crystal & case & theory & remark & result \\
\hline
hydroxylated wurtzite ZnO(0001) (5.6 bridging OH/nm²) & Cl atom (bonded to Si; one of 2 alike) of intact adsorbed SiHCl3, coverage 0.92 per nm² & PBEsol ΔSCF on r²SCAN+rVV10 geometries & not checked against measurements; the slab has an unscreened polarization field; at best metastable, as a reacted form is lower; a bond of the surface opens & Cl 2p3/2 binding energy shift relative to Cl bonded to Si in gas-phase SiHCl3 -4.02 eV \\
clean Cu(100) & Cl atom (in Cl2HSi; bonded to Si, and to Cu of the surface) of reacted SiHCl3 (split into Cl2HSi (on Cu) and Cl (on Cu)), coverage 0.99 per nm² & PBEsol ΔSCF on r²SCAN+rVV10 geometries & not checked against measurements; other products may be lower & ΔBE(Cl 2p3/2) vs. Cl bonded to Si in SiHCl3(g) (adsorbate-free surface work function Φ added) -2.96 eV \\
amorphous InGaZnO4 with 6.9 OH per nm² & Cl atom (in ClH2OSi; bonded to Si; accepting an H bond from O) of the adsorbed product of the step O-SiHCl2* + H2O → O-SiHCl(OH)* + HCl (earlier: SiHCl3 binds at O-H and loses Cl as HCl), coverage 0.86 per nm² & HSE06 ΔSCF on r²SCAN+rVV10 geometries & not checked against measurements; one small patch, and a learned potential made the glass; the surface is metastable, as it has a lower form; the product may have lower forms & Cl 2p3/2 binding energy shift relative to Cl bonded to Si in gas-phase SiHCl3 -2.15 eV \\
amorphous HfO2 surface at a coverage of 6.7 F atoms per nm² & Cl atom (bonded to Ta, and to Hf of the surface; one of 2 alike) of intact adsorbed TaCl5, coverage 0.84 per nm² & HSE06 ΔSCF on r²SCAN+rVV10 geometries & not checked against measurements; one small patch, and a learned potential made the glass; the surface is metastable, as it has a lower form & Cl 2p3/2 binding energy shift with respect to the mean Cl bonded to Ta in the free TaCl5 molecule (5 atoms) -0.60 eV \\
clean W(110) & Cl atom (in ClTi; bonded to Ti, and to W of the surface) of the adsorbed product of the step TiCl2* → TiCl* + Cl* (earlier: TiCl4 dissociates at its bond to Cl, then the fragment gives Cl to the face), coverage 0.88 per nm² & PBEsol ΔSCF on r²SCAN+rVV10 geometries & not checked against measurements; the product may have lower forms & ΔBE(Cl 2p3/2) vs. Cl bonded to Ti in TiCl4(g) (adsorbate-free surface work function Φ added) -2.10 eV \\